First-principles data

According to DFT-PBEsol, CsKBi$_2$O$_4$ (C2) has a static k value of 14.2.